DFT results

With PBEsol on HSE06 geometries, we obtain for the Mn-In pair (Mn_Ga–In_Ga) in hexagonal GaN (charge -1, spin 5/2, about Cs symmetry, nucleus: Ga with 4 N at 1.90 to 1.96 Å, 3.16 Å from the atom with the most spin, mean of 2 alike) a ⁶⁹Ga nuclear quadrupole coupling eQV_zz/h of -11.7 MHz and a N↑ − N↓ in the atom's Voronoi cell of 0.016 electrons.